DFT results

We ran MACE-MPA-0 (machine-learned potential) on AgCu8 in C2/m, No. 12 and found that its energy relative to the P-31m structure is -6.12 meV/atom.